[HSE06] YCu2Si2, slab cut parallel to the (100) plane, about 8 Å thick, with Ag for the outermost Cu: work function = 4.35 eV
[MS-PBEl] TaSiTe (P4/nmm), 2D sheet, 3 layers: work function = 4.19 eV
[PBEsol] CaPdZnGa(11-20) slab (R3m), 6.5 Å film: work function = 3.35 eV
[r2SCAN+rVV10] La2GeS5 (Pbam), (100) surface, 11.6 Å film: work function = 5.66 eV
[LDA] La2Cu2O5(010) slab (Pbam), 5.2 Å film (remark: doubtful): work function = 4.60 eV
[BLYP] La6Ag5Al(100) slab (Cmmm), 7.9 Å film: work function = 2.11 eV
[PBEsol] IrAl3 (Cmcm), (001) surface, 16.9 Å film: work function = 4.27 eV
[HSE06] AuAsTe(010) slab (Cm), 10.0 Å film: work function = 4.79 eV
[LDA] LaCo2Ga5(100) slab (Immm), 9.9 Å film: work function = 4.46 eV
[HSE12s] CsK2Au2(100) slab (Cmc21), 10.3 Å film: work function = 2.13 eV
[PBEsol] WIr3Co2, (110) film, about 8 Å thick (on the ordered crystal's own axes): work function = 4.92 eV
[LDA] Y6CSe3S2 (C2/m), (010) surface, 11.6 Å film: work function = 3.21 eV
[HSE06] Sc3Ir2In3(10-10) slab (P-62m), 19.2 Å film: work function = 3.51 eV
[HSE12] Hf2GaC(11-20) slab (R-3m), 9.8 Å film: work function = 3.41 eV
[r2SCAN] Ti2Co(100) slab (I4/mcm), 5.8 Å film: work function = 3.05 eV
[rev-vdW-DF2+SOC] AgP2VS6, neutral S vacancy (site 1 of 3) in a sheet, 20-atom cell (remark: not the ground state): work function = 5.52 eV